Calculated properties

Compound	Space group	System	Theory	Remark	Result	lab value
boron arsenide (BAs)	#186	hydrogen interstitial defect	the study of a defect (r2SCAN, against HSE06's band edges)	-	ΔEf of the defect at midgap under optimal growth conditions for its formation 3.06 eV	-
TiSiS	#129	(001) surface plane	DFT (r2SCAN)	on (001), O next to Ti, H to S	energy barrier for dissociating gaseous H2O on the surface (r²SCAN) 0.89 eV; r2SCAN activation energy for dissociation of adsorbed H2O 1.33 eV; r2SCAN saddle-point energy for H2O dissociation 0.89 eV; dissociative chemisorption energy of H2O with fragments on neighbouring sites at the r²SCAN level 0.78 eV	-
Al10Ga4Ca2Sr10O32Te	#82	-	hybrid DFT (HSE06)	-	calculated band gap 2.49 eV	-
copper pyrovanadate (Cu2V2O7)	#5	-	r2SCAN+U+rVV10	-	bulk elastic modulus 36 GPa	Cu2V2O7 (phase not stated): bulk modulus 64 GPa